At the rev-vdW-DF2 level, the C(CH2CH3)CH2CHCHCHCH ring adsorbed on Mo(110) shows a net atoms-in-molecules (AIM) charge of the adsorbate of -0.97 e, a work function shift on adsorption at 1 adsorbate per 1.12 nm² of -1.07 eV and an upper end of the adsorbate's harmonic vibrational spectrum of 3061 cm⁻¹.